Simulation summary

With r2SCAN ΔSCF on r2SCAN+rVV10 geometries, we obtain for an O atom (bonded to C, and to Hf of the surface; accepting an H bond from O) of intact adsorbed acetylacetone (enol) on monoclinic HfO₂(001) after amination, with bridge-bonded NH₂ at 3.8 nm⁻² and bridge-bonded OH at 3.8 nm⁻² (areal coverage of 0.95 per square nanometer) (remark: not checked against measurements; the surface is metastable, as it has a lower form; at best metastable, as a reacted form is lower) a shift in oxygen 1s binding energy from that of oxygen bonded to carbon in acetylacetone vapor of -0.35 eV, an initial-state part of the O 1s shift (relative to O bonded to C in gaseous Hacac) of 0.95 eV and an O 1s final-state (relaxation) shift relative to O bonded to C in gas-phase acacH of -1.30 eV. With r2SCAN ΔSCF, we obtain for a Li-on-Ga substitution adjacent to a Li-on-Ga substitution in monoclinic Ga₂O₃ (charge 0, on the Ga site with 4 O at 1.84 to 1.87 Å, atom: O with 1 O at 1.50 Å, 2 Ga at 1.96 to 2.14 Å and 1 Li at 2.05 Å, 2.1 Å from the defect) (remark: such values missed their lab check; less sure, as charge may have moved towards the hole) an O 1s BE shift referenced to the same crystallographic site in the pristine host of 2.22 eV, an O 1s binding energy minus its site-averaged value in the defect-free lattice of 2.34 eV and a core-hole screening component of the oxygen 1s XPS chemical shift vs. the same crystallographic site in the defect-free crystal of -0.33 eV. With r2SCAN ΔSCF, we obtain for an O atom (neighbours Ga at 1.88 Å (which has 4 O), In at 2.09 Å (6 O), In at 2.28 Å (5 O)) in amorphous In-Ga-Zn oxide (In:Ga:Zn = 3:2:1) (defect-free, quenched sample 5) (remark: not checked against measurements; a learned potential made the glass) an oxygen 1s core-level binding energy minus its mean value in the film without defects of -0.09 eV. Calculations on the O atom (of those within 4 Å) whose 1s level changes most at an O vacancy (charge +2) in amorphous ternary oxide containing indium and gallium in a mole ratio of 1 to 2 with LAK ΔSCF on r2SCAN geometries (remark: not checked against measurements; a learned potential made the glass; without the cell's charged background, about 0.2 eV higher per unit of positive charge; some sites include a lasting rearrangement of the glass) yield an O 1s XPS binding energy shift from the oxygen average of the defect-free film, mean of the 16 sites coordinated to 1 In and 2 Ga of 0.36 eV. Calculations on the O atom (of those within 4 Å) whose 1s level changes most at an O vacancy holding one H (charge -1; with two electrons trapped on metals) in InGaZnO₄ (amorphous) with LAK ΔSCF on r2SCAN geometries (remark: not checked against measurements; a learned potential made the glass; without the cell's charged background, about 0.2 eV higher per unit of positive charge; most sites may ionize in a larger cell; some sites aren't minima in HSE06; some sites include a lasting rearrangement of the glass; most sites are probably less stable than at charge +1) yield an average O 1s binding energy shift of 66 sites with respect to the O average in the defect-free film of -0.40 eV, a lowest O 1s core-level shift among 66 sites, relative to the mean O 1s binding energy of the defect-free film of -1.32 eV, a shift in O 1s core-electron binding energy (ΔCEBE) from the O average of the film without defects, maximum of 66 sites of 0.90 eV, an O 1s XPS binding energy shift from the oxygen average of the defect-free film, mean of the 6 sites coordinated to 2 Ga and 1 Zn of -0.22 eV, an O 1s XPS binding energy shift from the oxygen average of the defect-free film, mean of the 5 sites coordinated to 1 Ga and 2 Zn of -0.63 eV and an O 1s XPS binding energy shift from the oxygen average of the defect-free film, mean of the 9 sites coordinated to 2 In and 1 Ga of -0.28 eV. With r2SCAN ΔSCF on r2SCAN+rVV10 geometries, we obtain for a surface O atom (bonded to H and 2 La, and to Hf of the adsorbate; donating an H bond to O; 0.1 Å above the adsorbate-free surface's top heavy atom) beside the adsorbed product of the step O-H* + Hf(NEtMe)4 → O-Hf(NEtMe)3* + HNEtMe on hydroxyl-covered hexagonal La₂O₃(0001) bearing 10.0 OH groups per square nanometer (areal coverage of 0.83 per square nanometer) (remark: its lab check passed, but had no case like this; one of several forms of this termination; the surface is metastable, as it has a lower form; the substrate's O line converged slowly; the product may have lower forms; a little less sure, as it converged slowly) a XPS chemical shift of O 1s from the substrate component of 2.64 eV and a final-state (screening) contribution to the O 1s binding energy shift from the substrate line of 1.22 eV. Calculations on an O atom (bonded to 3 Al at 1.77 to 1.83 Å; 2.4 Å from the defect's centre; 3.8 Å into the amorphous Al2O3 from the interface) at an O vacancy (charge +2; 3.1 Å into the amorphous Al2O3 from the interface) in a stack of amorphous HfO2 on amorphous Al2O3 with PBEsol ΔSCF on HSE06 geometries (remark: atoms' shifts narrowly missed their lab check; one small model of the interface; atoms move off their sites; the defect has rebonded away from its first site) yield an O 1s chemical shift relative to the same atom in the absence of the defect of 1.08 eV, an initial-state component of the O 1s CLS vs. the same atom in the defect-free cell of 1.07 eV and an O 1s ΔBE, final-state part (with defect minus without, same atom) of 0.01 eV.